Computed values

Calculations on an O atom (of a hydroxyl; neighbours Zn at 1.97 Å (which has 4 O), Zn at 2.10 Å (5 O), In at 2.18 Å (6 O); H at 0.993 Å; 0.99 Å from the defect) at interstitial H (charge -1; as a hydroxyl; nearest metals Zn at 2.4 Å, Zn at 2.5 Å, Zn at 2.6 Å, In at 2.6 Å and Ga at 2.8 Å) in InGaZnO$_{4}$ in the amorphous state with HSE06 on r2SCAN geometries (remark: such values missed their lab check; a learned potential made the glass; it may ionize in a larger cell; metals trap two of the electrons, and in HSE06 such forms are almost never as stable as charge +1) yield a ¹⁷O quadrupole coupling C_Q (eQV_zz/h) of -4.47 MHz and a η (EFG) of 0.28.